We ran r²SCAN+rVV10 on CsBaF3 (R3c) and found that its bulk modulus is 31 GPa.